Computed values

When Cd2SnPbAs2Sb2 (P1) is calculated with r2SCAN+rVV10 (remark: doubtful: it includes the strain energy of another functional's geometry), the energy of mixing from CdSnAsSb and CdPbAsSb in the Cc structure is -0.121 meV/atom.